Compound	Space group	Functional	net magnetic moment μ [μB/atom]
CaBi3	I4/mmm	r2SCAN	0.00